Calculated properties

H-terminated Si(110) (one H per surface Si atom), etch step (*Si)(*SiH)2SiF + HF(g) + H2O(g) → (*SiH)2SiF2 + *SiH + H2O(g) (HF breaking the Si-Si back bond, with H2O as the proton's relay), 1.25 nm² cell; HSE06-D3(BJ)//r²SCAN+rVV10 with a ωB97M-V cluster correction (remark: r2SCAN+rVV10 missed its lab check on barriers; a higher saddle may lie on the way; the saddle covers only part of the step); activation energy from the adsorbed state: 1.52 eV; E(TS) − E(separated reactants): 0.78 eV; energy barrier for the back reaction from the adsorbed product complex: 2.00 eV
a-SiO2 slab with 4.1 surface OH per nm², reaction Ru(tmm)(CO)3 → Ru(tmm)(CO)2* + CO (Ru(tmm)(CO)3 = tricarbonyl(trimethylenemethane)ruthenium), 1.45 nm² cell; optB88-vdW//r²SCAN+rVV10 (remark: r2SCAN+rVV10 missed its lab check on barriers; one patch of a glass that a learned potential made; the adsorbed and transition states count from slightly different forms of the surface; the saddle may be that of another motion; the slab has a lower form); activation barrier from the adsorbed state: 1.77 eV
otherwise H-covered Si(001)-2×1, with one Ge atom in the nearest like top site that isn't bonded to the site, reaction Cl* + H* → HCl(g) (recombinative desorption) at the two atoms of one dimer (Si-Cl and Si-H), 2.36 nm² cell; HSE06-D3(BJ)//r²SCAN+rVV10 with a ωB97M-V cluster correction (remark: r2SCAN+rVV10 missed its lab check on barriers; a lower path may exist; no saddle was found); reaction barrier: 3.12 eV
β-Si3N4(0001) surface with OH and NH densities of 6.0 and 6.0 nm⁻², respectively, reaction AcOH → OAc* + H* (by O-H scission, opening one of the surface's Si-N bonds; AcOH = acetic acid), 1.50 nm² cell; optB88-vdW//r²SCAN+rVV10 (remark: r2SCAN+rVV10 missed its lab check on barriers; a higher saddle may lie on the way; a lower path may exist; the slab has a lower form); activation barrier from the adsorbed state: 1.74 eV; apparent barrier (transition state vs. separated reactants): 0.91 eV